Computed values

Crystal  Symmetry  Method  Result
monoclinic Bi2AsS2  C2/m, monoclinic  r2SCAN  energy of the lowest opposite-spin conduction state above the conduction band minimum 0.00 eV; energy of the next band above the CBM at the same k-point, relative to the CBM 0.62 eV; minimum energy spacing between the highest and second-highest valence bands near the band edge 0.25 eV; hole effective mass in the lightest direction 0.20 m0; mh* along the heaviest direction 0.50 m0; energy separation between the VBM and the opposite-spin valence band edge 0.00 eV
cubic Zn3BeSe4  P-43m, cubic  a calculation of effective masses (r2SCAN on HSE06's structure, without spin-orbit coupling)  energy of the lowest opposite-spin conduction state above the conduction band minimum 0.00 eV; energy of the next band above the CBM at the same k-point, relative to the CBM 0.95 eV; minimum energy spacing between the highest and second-highest valence bands near the band edge 0.00 eV; hole effective mass in the lightest direction 0.76 m0; mh* along the heaviest direction 0.76 m0; energy separation between the VBM and the opposite-spin valence band edge 0.00 eV
monoclinic AgBiO2  P21/m, monoclinic  r2SCAN  energy of the lowest opposite-spin conduction state above the conduction band minimum 0.00 eV; energy of the next band above the CBM at the same k-point, relative to the CBM 1.58 eV; minimum energy spacing between the highest and second-highest valence bands near the band edge 0.22 eV; hole effective mass in the lightest direction 1.00 m0; mh* along the heaviest direction 5.45 m0; energy separation between the VBM and the opposite-spin valence band edge 0.00 eV
rhombohedral ordered ZnSe0.25S0.75  R3m, rhombohedral  a calculation of effective masses (r2SCAN on HSE06's structure, without spin-orbit coupling)  energy of the lowest opposite-spin conduction state above the conduction band minimum 0.00 eV; energy of the next band above the CBM at the same k-point, relative to the CBM 1.14 eV; minimum energy spacing between the highest and second-highest valence bands near the band edge 0.00 eV; hole effective mass in the lightest direction 0.62 m0; mh* along the heaviest direction 32.11 m0; energy separation between the VBM and the opposite-spin valence band edge 0.00 eV
Zn3Al2Se6  R3  a calculation of effective masses (r2SCAN on HSE06's structure, without spin-orbit coupling)  energy of the lowest opposite-spin conduction state above the conduction band minimum 0.00 eV; energy of the next band above the CBM at the same k-point, relative to the CBM 0.92 eV; minimum energy spacing between the highest and second-highest valence bands near the band edge 0.08 eV; hole effective mass in the lightest direction 0.47 m0; mh* along the heaviest direction 3.38 m0; energy separation between the VBM and the opposite-spin valence band edge 0.00 eV
monoclinic Na3Mg2SbS6  C2/m, monoclinic  a calculation of effective masses (r2SCAN on HSE06's structure, without spin-orbit coupling)  energy of the lowest opposite-spin conduction state above the conduction band minimum 0.00 eV; energy of the next band above the CBM at the same k-point, relative to the CBM 2.95 eV; minimum energy spacing between the highest and second-highest valence bands near the band edge 0.00 eV; hole effective mass in the lightest direction 0.86 m0; mh* along the heaviest direction 7.13 m0; energy separation between the VBM and the opposite-spin valence band edge 0.00 eV
orthorhombic Zn2InPN4  Pmn21, orthorhombic  a calculation of effective masses (r2SCAN on HSE06's structure, without spin-orbit coupling)  energy of the lowest opposite-spin conduction state above the conduction band minimum 0.00 eV; energy of the next band above the CBM at the same k-point, relative to the CBM 1.89 eV; minimum energy spacing between the highest and second-highest valence bands near the band edge 0.34 eV; hole effective mass in the lightest direction 0.53 m0; mh* along the heaviest direction 3.77 m0; energy separation between the VBM and the opposite-spin valence band edge 0.00 eV
monoclinic HgCd2S3  Cc, monoclinic  a calculation of effective masses (r2SCAN on HSE06's structure, without spin-orbit coupling)  energy of the lowest opposite-spin conduction state above the conduction band minimum 0.00 eV; energy of the next band above the CBM at the same k-point, relative to the CBM 1.83 eV; minimum energy spacing between the highest and second-highest valence bands near the band edge 0.00 eV; hole effective mass in the lightest direction 0.76 m0; mh* along the heaviest direction 0.90 m0; energy separation between the VBM and the opposite-spin valence band edge 0.00 eV
orthorhombic ZrGeTe4  Cmc21, orthorhombic  r2SCAN  energy of the lowest opposite-spin conduction state above the conduction band minimum 0.00 eV; energy of the next band above the CBM at the same k-point, relative to the CBM 0.00 eV; minimum energy spacing between the highest and second-highest valence bands near the band edge 0.10 eV; hole effective mass in the lightest direction 0.32 m0; mh* along the heaviest direction 0.82 m0; energy separation between the VBM and the opposite-spin valence band edge 0.00 eV
wurtzite-derived Zn2PN3  -  a calculation of effective masses (r2SCAN on HSE06's structure, without spin-orbit coupling)  energy of the lowest opposite-spin conduction state above the conduction band minimum 0.00 eV; energy of the next band above the CBM at the same k-point, relative to the CBM 1.98 eV; minimum energy spacing between the highest and second-highest valence bands near the band edge 0.03 eV; hole effective mass in the lightest direction 0.67 m0; mh* along the heaviest direction 1.85 m0; energy separation between the VBM and the opposite-spin valence band edge 0.00 eV
monoclinic Ag2ZnSiO4  Pc, monoclinic  a calculation of effective masses (r2SCAN on HSE06's structure, without spin-orbit coupling)  energy of the lowest opposite-spin conduction state above the conduction band minimum 0.00 eV; energy of the next band above the CBM at the same k-point, relative to the CBM 3.45 eV; minimum energy spacing between the highest and second-highest valence bands near the band edge 0.00 eV; hole effective mass in the lightest direction 2.78 m0; mh* along the heaviest direction 12.28 m0; energy separation between the VBM and the opposite-spin valence band edge 0.00 eV
cubic AcH3  Fm-3m, cubic  r2SCAN  energy of the lowest opposite-spin conduction state above the conduction band minimum 0.00 eV; energy of the next band above the CBM at the same k-point, relative to the CBM 0.00 eV; hole effective mass in the lightest direction 0.35 m0; mh* along the heaviest direction 0.35 m0; energy separation between the VBM and the opposite-spin valence band edge 0.00 eV